DFT results

r²SCAN+rVV10 with HSE06 band edges run on 1T-ZrS2, Nb_Zr center, at the defect's most favorable μ limit finished: formation energy with Fermi level in mid gap = 0.49 eV
r²SCAN with HSE06 band edges run on spurrite Ca5Si2O8(CO3), Va_O center, Wyckoff 4e, fractional coordinates (0.03, 0.15, 0.62), defect formation energy minimized over allowed chemical potentials (remark: further charges may be stable) finished: formation energy with Fermi level in mid gap = 3.24 eV
r²SCAN with HSE06 band edges run on rutile (TiO2), Pt_Ti center, at the defect's most favorable μ limit finished: formation energy with Fermi level in mid gap = 0.47 eV
r²SCAN with HSE06 band edges run on hexagonal Li3P (P63/mmc), N on P's site, in the growth that favours it most finished: formation energy with Fermi level in mid gap = 0.66 eV